Computed values

[vdW-DF-cx] Ni2Se3 [R-3m]: average DOS within approximately ±0.2 eV of the Fermi level = 0.611 states/eV per atom